DFT results

formula  symmetry  system  theory  Seebeck coefficient at 600 K and a carrier concentration of 1e+18 cm⁻³ [uV/K]  Seebeck coefficient at 600 K and a carrier concentration of 1e+19 cm⁻³ [uV/K]  Seebeck coefficient at 600 K and a carrier concentration of 1e+20 cm⁻³ [uV/K]  Seebeck coefficient at 600 K and a carrier concentration of 1e+21 cm⁻³ [uV/K]
Ba2RuH6  Fm-3m  electrons  r2SCAN with spin–orbit coupling  -742  -544  -346  -151